DFT results

PBEsol on rescaled r²SCAN geometries run on NiSi (Pnma), As-C pair (As on Si's site and C off-centre on a vacant Ni site), MnP type structure, 96-site supercell, 3.41 Å apart, on lattice sites 3.93 Å apart, sharing 1 host neighbour, C beside 4 Si and 1 Ni (remark: not checked against measurements; may include binding to the vacancy beside C; the interaction reaches far, so further shells and periodic images may matter) finished: binding energy Eb (positive values indicate an attractive interaction) = 0.103 eV
r²SCAN run on Cu (Fm-3m), Ir-H pair (Ir on Cu's site and interstitial H), 108-site supercell, 3.20 Å apart, sharing 3 host neighbours, H beside 6 Cu (remark: not checked against measurements) finished: binding energy Eb (positive values indicate an attractive interaction) = -0.063 eV
r²SCAN run on Mo (Im-3m), Cu-N pair (Cu on Mo's site and interstitial N), supercell of 108 sites, pair distance 1.92 Å, 4 shared host neighbours, N with 5 neighbouring Mo (remark: not checked against measurements; the interaction reaches far, so further shells and periodic images may matter) finished: binding energy Eb (positive values indicate an attractive interaction) = 0.806 eV
r²SCAN run on Ru (P6_3/mmc), Ti-F pair (Ti on Ru's site and F off-centre on a vacant Ru site), separated by 3.11 Å, their lattice sites by 2.65 Å, no host atom adjacent to both, 3 Ru around F, 96-site supercell (remark: this method missed its lab check on indium's pairs in Cu and Ag; may include binding to the vacancy beside F; the interaction reaches far, so further shells and periodic images may matter) finished: binding energy Eb (positive values indicate an attractive interaction) = 0.079 eV
PBEsol on rescaled r²SCAN geometries run on NiAl (Pm-3m), H-O pair (interstitial H and O off-centre on a vacant Ni site), CsCl type structure, 108-site supercell, 4.10 Å apart, sharing no host neighbours, H beside 2 Ni, O beside 4 Al and 1 Ni (remark: not checked against measurements; the lone H has another site of nearly the same energy; may include binding to the vacancy beside O) finished: binding energy Eb (positive values indicate an attractive interaction) = 0.021 eV
PBEsol on rescaled r²SCAN geometries run on Ir (Fm-3m), Cu-N pair (Cu on Ir's site and interstitial N), 108-site supercell, 1.83 Å apart, sharing no host neighbours, N beside 3 Ir (remark: not checked against measurements) finished: binding energy Eb (positive values indicate an attractive interaction) = 0.281 eV
RPBE on rescaled r²SCAN geometries run on Al (Fm-3m), Ti-P pair (Ti on Al's site and P on Al's site), 108-site cell, d_pair = 4.66 Å, site-to-site distance 4.88 Å, 2 host neighbors in common (remark: the same calculation in r2SCAN missed its lab check on indium's pairs in Cu and Ag) finished: binding energy Eb (positive values indicate an attractive interaction) = 0.060 eV